DFT results

| Crystal | System | Method | In–O(ligand carboxyl) bond distance (mean) [angstrom] | d$_{av}$(In–N_amine) [angstrom] | Average In–OH₂ bond length [angstrom] | Number of H-bonds donated to outer-shell waters | Number of solute–outer water hydrogen bonds with the solute as acceptor |
|---|---|---|---|---|---|---|---|
| aqueous-phase [In(C$_3$H$_6$NO$_2$)(H$_2$O)$_4$]2+ | octahedral, singlet, ligand bound by 1 amine N and 1 carboxyl O; ligand, in any protonation state: L-alaninate | B3LYP-D4/C-PCM with 12 explicit outer waters | 2.177 | 2.244 | 2.215 | 10 | 1 |